Y₂LuO₂Se₂Br (I4mm) by r²SCAN -> formation energy -2.89 eV/atom
TbSeO₃Cl (Pnma) by r²SCAN+rVV10 -> formation energy -2.28 eV/atom
Tb₂TeS (P6₃/mmc) by r²SCAN -> volume 25.0 Å³/atom
α-germanium monotelluride, neutral vacant Ge site, under germanium-rich conditions by r²SCAN+rVV10 -> formation energy 0.16 eV